Calculated properties

r²SCAN+SOC gives HfIr6Si4 in P-6m2 a density of states within about 0.4 eV of the Fermi level of 0.367 states/eV per atom.

MGGAC gives Ni in Fm-3m a density of states within about 0.4 eV of the Fermi level of 1.113 states/eV per atom, a spin polarisation near the Fermi level of -75.91 % and a largest spin moment on one atom of 0.771 μB. Measurements on it find an ordered moment of 0.6 μB (fcc, for Ni, 0 K, neutron diffraction).

r²SCAN+SOC gives Si substituting for Sb in LaNiSb in P63/mmc (1-in-8 replacement) a density of states within about 0.4 eV of the Fermi level of 0.552 states/eV per atom.

rev-vdW-DF2 predicts that ZrSn3Se8 in P2/m has a density of states within about 0.4 eV of the Fermi level of 0.294 states/eV per atom.